Calculated properties

Compound	Space group	System	Theory	Remark	Result
Ag2Pd	Pnma, No. 62	(001) face, film thickness 4.5 Å	BEEF-vdW	doubtful: it includes the strain energy of another functional's geometry	surface energy 0.94 J/m²
LiTiIrSi	F-43m	Mg substituting for Li, 1 in 16	DFT (PBEsol)	doubtful: the moment doesn't fit the electron count, so bands are partly filled on this k-mesh	net spin moment of the cell 0.753 μB; largest spin moment on one atom 0.047 μB
RhKRb2Cl6	P-3m1, No. 164	(10-10) face, film thickness 12.1 Å	r2SCAN meta-GGA	-	ionization energy 5.52 eV
MnTiTe8	P422, No. 89	-	DFT (PBEsol)	-	formation energy -0.19 eV per atom